First-principles data

the transition state of the gas-phase ligand exchange Rh(EtCp)(cod) + Al(CH3)3 → Rh(CH3)(cod) + Al(EtCp)(CH3)2, singlet path, step 1 of 2; cod: 1,5-cyclooctadiene; ωB97X-D3(BJ); Rh–C distance (bond broken in the reaction): 2.21 angstrom; Rh-C MBO (bond broken on reaction): 0.92; Al–C distance (bond broken in the reaction): 1.99 angstrom; Al-C MBO (bond broken on reaction): 0.98; rhodium–carbon distance for the bond that the reaction forms: 3.10 angstrom; Mayer bond order of the new Rh–C bond made by the reaction: 0.08
product complex of the gas-phase protolysis Rh(EtCp)(CO)2 + CH3SH → Rh(CH3S)(CO)2 + EtCpH, singlet; EtCpH: 1-ethylcyclopentadiene; ωB97X-D3(BJ); Rh–C distance (bond broken in the reaction): 2.33 angstrom; Rh-C MBO (bond broken on reaction): 0.72; H–S distance (bond broken in the reaction): 4.93 angstrom; H-S MBO (bond broken on reaction): 0.00; rhodium–sulfur distance for the bond that the reaction forms: 2.31 angstrom; Mayer bond order of the new Rh–S bond made by the reaction: 0.82
product complex of the gas-phase protolysis Rh(EtCp)(CO)2 + PH3 → Rh(PH2)(CO)2 + EtCpH, singlet; EtCpH: 1-ethylcyclopentadiene; ωB97X-D3(BJ); Rh–C distance (bond broken in the reaction): 2.15 angstrom; Rh-C MBO (bond broken on reaction): 2.16; H–P distance (bond broken in the reaction): 2.73 angstrom; H-P MBO (bond broken on reaction): 0.00; rhodium–phosphorus distance for the bond that the reaction forms: 2.42 angstrom; Mayer bond order of the new Rh–P bond made by the reaction: 0.84
transition state of the gas-phase protolysis Rh(MeCp)(chd) + CH3SH → Rh(CH3S)(chd) + MeCpH, singlet path; MeCpH: 1-methylcyclopentadiene, chd: 1,3-cyclohexadiene; ωB97X-D3(BJ); Rh···C separation in the bond undergoing cleavage: 2.35 angstrom; MBO(Rh–C) for the breaking bond: 0.70; H···S separation in the bond undergoing cleavage: 1.66 angstrom; MBO(H–S) for the breaking bond: 0.46; length of the forming Rh–S bond: 2.33 angstrom; Mayer bond order of the developing rhodium–sulfur bond: 0.70
product complex of the gas-phase ligand exchange Rh(CH2CHCH2)3 + Al(N(CH3)2)3 → Rh(CH2CHCH2)2(N(CH3)2) + Al(CH2CHCH2)(N(CH3)2)2, singlet; ωB97X-D3(BJ); Rh–C distance (bond broken in the reaction): 4.06 angstrom; Rh-C MBO (bond broken on reaction): 0.00; Al–N distance (bond broken in the reaction): 1.91 angstrom; Al-N MBO (bond broken on reaction): 0.69; rhodium–nitrogen distance for the bond that the reaction forms: 2.21 angstrom; Mayer bond order of the new Rh–N bond made by the reaction: 0.36